Calculated properties

Formula & Symmetry & Case & Method & Remark & Result \\
\hline
ThSnPo & P4/nmm & - & r2SCAN & - & K$_{0}$ 68 GPa \\
Mg2Zr & I4/mmm & (001) surface & r2SCAN & on (001), next to Mg & dissociative adsorption barrier of gas-phase H$_{2}$ (r2SCAN) 0.822 eV; transition-state energy E$_{TS}$ for dissociative adsorption of H$_{2}$ (r²SCAN) 0.82 eV \\
Ta$_{2}$Cr & P4$_{2}$/mnm & - & r²SCAN+rVV10 & - & magnetic moment per atom 0.07 μ_B/atom \\
SrZrO$_{3}$ & Cmcm & - & HSE06 & - & magnetic moment per atom 0.00 μ_B/atom \\
SmCoGa$_{4}$ & Cmcm & - & r2SCAN & - & formation energy per atom -0.49 eV atom⁻¹ \\
Pb2Te5 & P1 & - & r²SCAN+rVV10 & - & K$_{0}$ 21 GPa \\
Pb2TeO5 & C2/c & - & r2SCAN & - & shear modulus G 35 GPa; elastic modulus 92 GPa \\
YBi$_{15}$O$_{24}$ & Pm & - & r2SCAN & - & ε$_{STH}$ − ε$_{VBM}$ 1.36 eV; E$_{ST}$(h⁺) 0.53 eV \\
Mn$_{6}$AlGe & P4/mmm & (113) surface plane & r2SCAN & - & workfunction 4.31 eV \\
Li$_{3}$TaO$_{4}$ & P2/c & (11$\bar{1}$) surface plane & r2SCAN & - & surface energy per unit area 0.79 J/m² \\
NdTe & Fm-3m & (100) surface & the study of adsorption in BEEF-vdW (on RPBE's structures) & - & BEEF-vdW error estimate for E$_{ads}$(H) 0.14 eV \\
η-Ta2N3 & Pnma & dilute Cl solute & r2SCAN & - & E$_{sol}$(Cl_N) 1.44 eV; N-site substitutional solution enthalpy of Cl at solute saturation 3.01 eV; Cl_N defect relaxation volume ΔV$_{rel}$ 10.0 Å3 \\
Cr$_{3}$Ni$_{12}$Zn & P4/mmm & - & r²SCAN, from the Fermi surface & - & average plasma frequency 2.88 eV \\
Ti$_{12}$Ga$_{4}$BC$_{8}$ & P$\bar{6}$m2 & no spin & r2SCAN & - & V/N 12.1 Å³/atom \\
sarcopside-type Ni3(PO4)2 & P21/c & neutral O vacancy, O-rich & r²SCAN+U & - & ΔE$_{f}$ 4.87 eV \\
Cu$_{3}$VSe$_{4}$ & P$\bar{4}$3m & - & r2SCAN & - & K$_{0}$ 40 GPa \\
orthorhombic SrCuO$_{2}$ & - & - & r2SCAN & - & surface energy of the most stable facet and termination 0.79 J/m² \\
ordered Hf$_{0.5}$Ti$_{1.5}$As & I4mm & - & r2SCAN & - & calculated density 7.86 g/cm3; formation energy with respect to competing phases 16 meV/atom; crystal binding energy relative to isolated atoms 5.31 eV atom⁻¹; DOS(E$_{F}$) 0.50 per eV per atom \\
LaFe$_{4}$Al$_{8}$ & I4/mmm & - & r2SCAN & - & calculated density 4.83 g/cm3; formation energy with respect to competing phases -10 meV/atom; crystal binding energy relative to isolated atoms 4.28 eV atom⁻¹; DOS(E$_{F}$) 0.49 per eV per atom \\
Y$_{4}$TiN$_{5}$ & I4 & - & r²SCANh & - & calculated density 5.78 g/cm3; formation energy with respect to competing phases 97 meV/atom \\
HfNbC$_{2}$ & R$\bar{3}$m & - & r²SCAN+rVV10 & - & calculated density 10.44 g/cm3; formation energy with respect to competing phases -7 meV/atom; crystal binding energy relative to isolated atoms 8.13 eV atom⁻¹; DOS(E$_{F}$) 0.31 per eV per atom \\
In$_{3}$PS$_{3}$ & Pmn2$_{1}$ & - & HSE06 & - & calculated band-gap energy 1.78 eV \\
Sc$_{2}$SiSe & I4$_{1}$/amd & - & r²SCAN+rVV10 & - & magnetic moment per atom 0.00 μ_B/atom \\
ScNiGa$_{2}$ & Cmcm & - & r2SCAN & - & calculated density 6.60 g/cm3; formation energy with respect to competing phases -44 meV/atom; crystal binding energy relative to isolated atoms 4.28 eV atom⁻¹; DOS(E$_{F}$) 0.37 per eV per atom \\